First-principles data

We ran PET-OMat-S (machine-learned potential) on C3Nb4V2 (P-3m1) (remark: without LO-TO splitting) and found that its highest zone-center phonon frequency is 634 cm⁻¹. We ran DFT (PBEsol) on Cu2CdTiS4 (I-42m) (-1.5% biaxial strain in the (110) plane) (remark: without LO-TO splitting) and found that its highest zone-center phonon frequency is 420 cm⁻¹. We ran DFT (PBEsol) on tungstic oxide (Pm-3m) (uniaxially strained by -2% along [001]) (remark: without LO-TO splitting) and found that its highest zone-center phonon frequency is 668 cm⁻¹. We ran PET-OMat-S (machine-learned potential) on Au3Fe2Ni3 (Pmmm) (remark: without LO-TO splitting) and found that its highest zone-center phonon frequency is 215 cm⁻¹. We ran DFT (PBEsol) on CsCl-type MgPd (Pm-3m) (remark: without LO-TO splitting) and found that its highest zone-center phonon frequency is 250 cm⁻¹. When CMoTi (I-4m2) is calculated with PET-OMat-S (machine-learned potential) (remark: without LO-TO splitting), the highest zone-center phonon frequency is 720 cm⁻¹. We ran rigid-ion Morse (force field) on Mg5O7Zn2 (I4/mmm) (remark: without LO-TO splitting) and found that its highest zone-center phonon frequency is 697 cm⁻¹. When CoIrTa (Imma) is calculated with SevenNet-l3i5 (machine-learned potential) (remark: without LO-TO splitting), the highest zone-center phonon frequency is 323 cm⁻¹.